Computed values

Formula  Space group  Case  Theory  Remark  γ_surf [J/m^2]
Zr2AlC MAX phase  P63/mmc  (11-20) surface, 4.9 Å film  DFT-LDA  -  2.32
zircon-type ScAsO₄(110) surface  I4₁/amd  9.7 Å thick  DFT (PBE)  -  0.69
trigonal Mg₃SSeTe(11-20) surface  P3m1  8.5 Å thick  r2SCAN meta-GGA  doubtful: it includes the strain energy of another functional's geometry  0.43
Mg5Se2Te3  C2/m  (100) surface, 9.2 Å film  DFT (PBEsol)  doubtful: it includes the strain energy of another functional's geometry  0.57